Calculated properties

At the HSE06 level, a H dopant on an O site (H_O) in rhombohedral NiLaO3 (1 out of 24) (remark: doubtful) shows a net spin moment of the cell of 9 μB.
At the PBEsol level, Ti3Hf3GeSi2(10-10) (space group P-62m) (slab thickness = 18.1 Å) shows a density of states within about 0.2 eV of the Fermi level of 0.779 states/eV per atom.
At the r2SCAN level, a Si dopant on an Al site (Si_Al) (site 4 of 4) in Al2InPAs2 (space group P3m1) (1 out of 16) shows a lattice constant a of 4.055 Å, a lattice constant c of 20.00 Å, a mean distance from the doped site to its 4 nearest neighbours of 2.404 Å and a change in volume per atom of -0.242 %.
At the AM05 level, Sb substituting for Pd in PdSe2 (space group Pa-3) (1 in 8) shows a density of states within about 0.4 eV of the Fermi level of 0.546 states/eV per atom.
According to HSE06, a neutral Ge interstitial in ScGe (space group Pnma) (32-atom cell) has a density of states within about 0.4 eV of the Fermi level of 0.383 states/eV per atom.
At the WC level, ZrScN2(11-20) (space group R-3m) (slab thickness = 6.4 Å) shows a work function of 2.21 eV.
According to PBEsol, Cd2MgTe2Se (space group P1) has an electron effective mass of 0.10 m_e.
At the HSE06 level, a neutral S-site vacancy (v_S) (next to 1 Nb and 2 V) in a sheet of NbMoVS6 (27-atom cell, chemical potentials of the pure elements) (remark: doubtful: it includes the strain energy of another functional's geometry) shows a formation energy of 0.99 eV.
At the r2SCAN level, Ir2TaMg(110) (space group P4/mmm) (slab thickness = 8.5 Å) shows a mean distance to the nearest neighbour of 2.661 Å, a distance between the film's outermost nuclei of 6.948 Å and a shortest distance between two atoms of 2.553 Å.
According to PET-OMat-S (machine-learned potential), InZnCsP2(010) (space group C2/m) (slab thickness = 4.2 Å) has a surface energy of 0.34 J/m2.
According to MACE-MPA-0 (machine-learned potential), ordered Cd0.5Zn0.5S(110) (space group Pmn21) (slab thickness = 10.2 Å) has a surface energy of 0.30 J/m2.
At the PET-OMat-S (machine-learned potential) level, CoHfSi2 (space group Cmcm) shows a lowest optical phonon at the zone centre (negative if imaginary) of 76.85 cm⁻¹.
According to HSE06+D3(BJ), a two-dimensional (2D) nanosheet of AgGeSeS2 (space group C2/m) (2-layer-thick film) has a density of states within about 0.2 eV of the Fermi level of 0.521 states/eV per atom.
At the optB86b-vdW level, a neutral O vacancy in Sr2OPo (space group P4/nmm) (32-atom cell, from the pure elements) (remark: doubtful: it includes the strain energy of another functional's geometry) shows a formation energy of 6.43 eV.
At the PBEsol level, the (110) surface of K2OsBr6 (space group C2/m) (11.7 Å film) shows a work function of 5.20 eV.
At the HSE06 level, Ga4ZrSc(010) (space group Imm2) (slab thickness = 6.6 Å) shows a theoretical band gap of 0.00 eV.
According to PBEsol, GaRbPH(11-20) (space group P3m1) (slab thickness = 5.9 Å) has an electron affinity of 2.40 eV.
At the PBEsol level, CoMnGe(10-10) (space group P63/mmc) (slab thickness = 13.9 Å) shows a work function of 4.81 eV.
At the HSE06+D3 level, a two-dimensional (2D) nanosheet of Ga2Te5 (space group Cmc21) (2-layer-thick film) shows a mean distance to the nearest neighbour of 2.658 Å, a height between the outermost atoms of 10.91 Å and a mean spacing of the layers of 6.849 Å.
According to PET-OMAD-S+D3(BJ) (machine-learned potential), Al2In13Ga9Se24 (space group P31m) (close pair) has an interaction energy of the pair (negative for attraction) of 0.198 eV.
According to PBEsol, AlTaN2(11-20) (space group P3m1) (slab thickness = 6.2 Å) has an ionization potential of 3.80 eV.
At the PET-OMat-S (machine-learned potential) level, Sn2PtPd2 (space group Cmc21) shows a volume of 18.2 Å³/atom.
According to MS0, a thin (100)-oriented layer of CrP2 (approx. thickness 7 Å, W instead of the outermost Cr) has a work function of 4.63 eV.
According to r2SCAN, a neutral Rb vacancy in RbScF2Cl2 (space group P4/mmm) (24-atom cell, from the pure elements) has a formation energy of 5.95 eV.
According to PBEsol, a Zn dopant on an In site (Zn_In) in InSc4C2S (space group P-6m2) (1 out of 4) has a substitution energy of 0.96 eV.
At the r2SCAN level, the (010) surface of CuZn3Ga (space group Cmcm) (23.0 Å film) shows a surface energy of 1.04 J/m2.
According to TASK, a neutral N-site vacancy (V_N) (site 3 of 7) in Al2Ga4InN7 (space group Cm) (periodic cell with 42 atoms) has a theoretical gap between filled and empty levels of 0.000 eV.
According to evGW0@r2SCAN, TiO2 (space group P63/mmc) has a theoretical band gap of 6.48 eV. As measured, TiO2 (phase not stated) has a band gap of 3.03 eV (300 K).
According to PBEsol, PtPdCaGe2(100) (space group P4/nmm) (slab thickness = 6.5 Å) (remark: doubtful) has a density of states within about 0.2 eV of the Fermi level of 0.568 states/eV per atom.
According to r2SCAN, Ag3Au3In2 (space group C2) has a formation energy of -0.13 eV/atom.
According to HSE06, Ca2SiS4 (space group Fddd) has a theoretical widest gap near the Fermi level of 3.731 eV and a theoretical gap between filled and empty levels of 3.731 eV.
According to PET-OMat-S (machine-learned potential), NiNaO2(100) (space group Pmmn) (slab thickness = 7.0 Å) has a surface energy of 1.59 J/m2.